Sr4PBiO (space group I4mm) was studied in PBEsol, where its calculated lowest direct band-gap energy E_dir equals 1.012 eV. Within PET-MAD-S 1.6 (machine-learned potential), Rb2FrI2Br (space group Cm) is found to have an E_form of -1.90 eV/atom. Within HSE06, MgP (space group P-6m2) is found to have a calculated energy gap of 0.00 eV. Within BEEF-vdW, CuIn2AsSe2 (space group I-4m2) (-3% biaxial strain in the (001) plane) is found to have a volume per atom of 26.8 Å³/atom.